We ran r2SCAN+rVV10 on the band of the bend of OH bonded to Hf and Si (2 modes per cell) at the reacting site after the step O-H* + HfCl4 → O-HfCl3* + HCl on Si(111) with each topmost Si atom capped by a single OH group (slab model with a cell area of 1.2 nm²) (remark: an idealized termination; the product may have lower forms) and found that its position of the band's lowest-lying mode in the harmonic approximation is 1035 cm⁻¹, its harmonic vibrational frequency of the band's highest mode is 1057 cm⁻¹, its harmonic vibrational wavenumber for light polarised along the surface normal is 1057 cm⁻¹ and its harmonic vibrational wavenumber for polarisation in the surface plane is 1041 cm⁻¹.
When gaseous B(CH2tBu)Cl2 (name: dichloro(neopentyl)borane) is calculated with binary-encounter-Bethe (BEB) theory on G0W0 levels//ωB97X-D3(BJ) (remark: not checked against measurements), the electron impact energy at maximum σ_ion is 72 eV.
When the etch step (*C)Si(OH)3 + H2O(g) → *CH + Si(OH)4(g) (H2O breaking the last Si-C back bond; once the site has reacted with 2 H2O) on H-terminated 4H-SiC(0001) (one H per surface Si atom) (lateral cell size: 0.98 nm²) is calculated with r2SCAN+rVV10 (remark: this method missed its lab check on barriers; may include the relief of strain in an etched pit; on the hexagonally stacked one of this polytype's two terraces), the ΔE‡_rev (adsorbed products → TS) is 4.41 eV.
We ran r²SCAN on W incorporated on the In sublattice (W_In) in ZnInGaO4 (R3m) (ordered approximant, q = +2 defect with 1 unpaired e⁻) and found that its dNN(W–O) is 1.96 Å, its bond-stretching force constant k between W and its nearest O neighbor is 7.5 eV/Å², its W–O distance (2nd to 3rd nearest O atoms) is 1.98 Å, its radial force constant kr between W and each of the 2nd to 3rd closest neighbouring O atoms is 6.9 eV/Å², its W–O distance (4th to 6th nearest O atoms) is 2.02 Å and its radial spring constant between tungsten and the 4th to 6th closest oxygen atoms is 6.4 eV/Å².
When the reaction Si-O + HBr → Si-Br + H-O of one molecule with one Si-O bond in amorphous Si4O5N2 (at one 1.64 Å bond picked as typical, with the attacked Si bonded to 3 O and 1 N, and the leaving O to 2 Si at an angle of 117° to the bond) is calculated with transition-state theory on r2SCAN+rVV10 (remark: not checked against measurements; a learned potential made the glass; rough, as the saddle's unstable mode wasn't resolved; no tunnelling or back reaction), the log10 of the pre-exponential factor in s⁻¹ at 900 °C, including the zero-point contribution is 11.9.
When an ordered monolayer of the phosphonic acid C11H26NO3P (R-PO(OH)2 → RPO3H* + ½ H2, R = 11-aminoundecyl) on adsorbate-free Al(111) surface (3.63 × 10¹⁴ molecules/cm², 1 per cell) is calculated with r2SCAN+rVV10 on rev-vdW-DF2 geometries (remark: not checked against measurements), the substrate work function before coating is 4.17 eV.
When the gas-phase dissociative ionization e⁻ + Htriaz → triaz + H⁺ + 2 e⁻ (parent molecule: 1,3-diisopropyltriazene, triaz: the neutral radical of the 1,3-diisopropyltriazenido ligand) is calculated with CCSD(T)//ωB97X-D3(BJ), the thermochemical threshold Eth(0 K) is 17.50 eV.
When the reaction Ge-Se + HF → Ge-F + H-Se of one molecule with one Ge-Se bond in amorphous GeSe2 (at one 2.44 Å bond picked for a low transition state, with the attacked Ge bonded to 2 Se, and the leaving Se to 2 Ge at an angle of 94° to the bond) is calculated with r2SCAN+rVV10 (remark: barely checked against measurements; a learned potential made the glass; probably about 0.2 eV too low, to judge by coupled cluster on molecules; the attacked bond doesn't fully break), the transition state energy ETS (referenced to the free gas and pristine glass) is 0.39 eV and the energy barrier relative to the most stable pre-reaction complex at the bond is 0.79 eV.